{"compound": "MnFe₅Al₆", "space_group": "P4/mmm", "method": "rMS-RPBEl", "density of electronic states g(E) within roughly 0.4 eV on either side of the Fermi level [states/eV per atom]": 0.954, "spin polarisation near the Fermi level [%]": -64.17, "maximum spin magnetic moment on a single atom [Bohr magnetons]": 2.386}
{"compound": "ordered RbPbP₀.₅As₀.₅", "space_group": "P3m1", "method": "PET-MAD-S 1.6 (machine-learned potential)", "compression modulus [GPa]": 24}
{"compound": "Cs2KVBr6", "space_group": "Fm-3m", "system": "spins ferromagnetic", "method": "r2SCAN", "net magnetic moment μ [μB per atom]": 0.20}
{"compound": "CrFe₂Al", "space_group": "F4̄3m", "method": "PBEsol", "remark": "doubtful", "compression modulus [GPa]": 174}